Computed values

SrBeSbH in P3m1, (11-20) surface, 16.8 Å film; HISS+SOC; calculated smallest direct gap: 2.228 eV
Al2GaBN4(100) slab in #82, 4.2 Å thick; r²SCAN+D3(BJ)-ATM; electron affinity: 3.59 eV
fluorite-type Sn2Pt(110) slab, 6.8 Å thick; vdW-DF3-opt1 (remark: doubtful: it includes the strain energy of another functional's geometry); surface energy: 0.82 J/m²
Cu2La2O5 in #55, Ta substituting for Cu (TaCu), site fraction 1/8; r2SCAN; lattice constant a: 5.531 Å; lattice constant b: 10.48 Å; lattice constant c: 4.018 Å; mean distance from the doped site to its 4 nearest neighbours: 1.954 Å; change in volume per atom: 4.655 %
CdMgSSe(010) slab in #26, 14.4 Å thick; HSE06; surface energy: 0.35 J/m²
Rb2LiInF6 in Fm-3m, Sr substituting for Rb, 1 in 8; r2SCAN; lattice constant a: 8.383 Å; mean distance from the doped site to its 12 nearest neighbours: 2.786 Å; change in volume per atom: 0.074 %
Ni3V2(001) slab in #63, 8.2 Å thick; r²SCAN+rVV10; density of states within about 0.2 eV of the Fermi level: 0.947 states/eV per atom; spin polarisation near the Fermi level: 28.22 %; largest spin moment on one atom: 1.494 μB
Ni4PtFeMn2 in #65; r2SCAN; Poisson's ratio (Hill average): 0.304; longitudinal speed of sound in a polycrystal: 5.408 km/s; transverse speed of sound in a polycrystal: 2.867 km/s; elastic Debye temperature: 414.2 K
alpha-MoB2 in P6/mmm, Pd substituting for Mo, 4.17% Pd; r2SCAN; density of states within about 0.4 eV of the Fermi level: 0.407 states/eV per atom
Cu4Ge2Te3Se3 in P1; AM05 (remark: doubtful: it includes the strain energy of another functional's geometry); energy of formation: -0.10 eV per atom
BaYIn2 in P4/mmm, La substituting for Ba, 1 in 8; r2SCAN; substitution energy: 0.14 eV
Nb5S2(110) slab in #139, 9.5 Å thick; SCAN+rVV10; calculated band gap: 0.00 eV
Cu2Au8Mn in #12; PET-OMat-S (machine-learned potential); shear modulus (Hill average): 26.82 GPa; Young's modulus (Hill average): 75.35 GPa; Poisson's ratio (Hill average): 0.405; longitudinal speed of sound in a polycrystal: 3.237 km/s; transverse speed of sound in a polycrystal: 1.296 km/s; elastic Debye temperature: 171.3 K
TlCs4Cl5(110) slab in #79, 7.6 Å thick; HSE06; calculated band gap: 4.94 eV
NiMnS4 in #12, 2D sheet, 1-layer slab; r²SCAN+rVV10; cleavage energy: 0.33 J/m²
Zn2La4O in #139; r2SCAN; lattice constant a: 5.058 Å; lattice constant c: 14.75 Å; density: 6.182 g/cm³; mean distance to the nearest neighbour: 2.687 Å; shortest distance between two atoms: 2.529 Å
ilmenite-type SnZnO3, Sc substituting for Zn (ScZn), site fraction 1/8; optB88-vdW (remark: doubtful: it includes the strain energy of another functional's geometry); substitution energy: -4.69 eV
W3VN4(100) slab in #44, 4.2 Å thick; HSE06; work function: 4.17 eV
Ag3FrS2 in #164; HSE06+BSE; binding energy of the lowest direct exciton: 0.553 eV; energy of the lowest bright exciton: 2.744 eV; onset of strong absorption (10 per μm): 2.603 eV; reflectance at 589 nm: 18.00 %; refractive index at 589 nm: 2.473
Zn3S2Te(11-20) slab in #156, 5.9 Å thick; r2SCAN; ionization potential: 5.88 eV
BaPt2InSn in P21/m, (010) surface, 4.7 Å film; r²SCAN+SOC; work function: 3.01 eV
PdFe2Ti3(110) slab in #123, 4.1 Å thick; EAM (force field); surface energy: 1.70 J/m²
PbInClI2 in #63, 2D sheet, 1-layer slab; r²SCAN+rVV10; cleavage energy: 0.39 J/m²
NbRhPtZn in I-4m2, neutral H interstitial, 32-atom cell; r²SCAN+SOC; density of states within about 0.4 eV of the Fermi level: 0.474 states/eV per atom